monoclinic HfO2 in P21/c, Nb on Hf's site next to Y on Hf's site, charge +1, spin 1/2, about C1 symmetry, nucleus: Nb with 7 O at 1.88 to 2.24 Å, part of the defect, 3.71 Å from the atom with the most spin by r2SCAN on HSE06 geometries → Voronoi spin population of the atom -0.002 electrons
4H-CSi, C–Cl complex (C_Si–Cl_C), 4H polytype, charge 0, spin 1/2, on the hexagonal site of C and the quasi-cubic site of Si, about Cs symmetry, nucleus: C with 4 Si at 1.83 to 1.89 Å, 1.83 Å from the atom with the most spin by r2SCAN on HSE06 geometries → Voronoi spin population of the atom 0.028 electrons
zinc-blende GaP in F-43m, P on Ga's site, charge -1, spin 1/2, about C3v symmetry, nucleus: Ga with 4 P at 2.36 Å, 7.77 Å from the atom with the most spin, mean of 6 alike by DD-PBE0 on HSE06 geometries → Voronoi spin population of the atom 0.006 electrons
Si, Au–Sb complex (Au_Si–Sb_Si), charge 0, spin 1, about C3v symmetry, nucleus: Si with 4 Si at 2.36 Å, 7.69 Å from the atom with the most spin, mean of 6 alike by PBEsol on HSE06 geometries (remark: the ground state is unsure) → Voronoi spin population of the atom 0.016 electrons